Calculated properties

r²SCAN run on AlGa₂PAs₂ (Imm2) (remark: doubtful) finished: CBM effective mass = 0.36 m_e
GGA-PBEsol run on Fe2Co3Pt5 (P4/mmm), Ir substituting for Pt (site 1 of 3), 10% Ir finished: DOS within ~0.4 eV of EF = 1.114 states/eV per atom, electron spin polarization in an energy window around EF = -37.18 %, total spin moment ms of the cell = 26.47 μ_B, highest spin magnetic moment among all atomic sites = 2.905 μ_B
MS0 run on MgCdO2 (Pmmn), (010) surface, 9.0 Å film finished: calculated minimum direct energy gap = 1.994 eV
HISS run on Ba2Zn2SiSn (P-6m2), (11-20) surface, 6.7 Å film (remark: doubtful) finished: E_vac − E_CBM = 3.25 eV
rev-vdW-DF2 run on (110) Al₂CuIr surface (Cmme), 8.6 Å thick (remark: doubtful: it includes the strain energy of another functional's geometry) finished: γ_surf = 1.80 J m-2
HSE run on (10-11) Co₆V₇ surface (R-3m), 11.9 Å thick finished: DOS within ~0.2 eV of EF = 0.800 states/eV per atom
rev-vdW-DF2 run on MnTiSe₄ (C2/m) finished: total magnetic moment per atom = 0.44 μB/atom
GGA-PBEsol run on (110) Al₄CuAg₂ surface (Imm2), 11.3 Å thick finished: γ_surf = 0.83 J m-2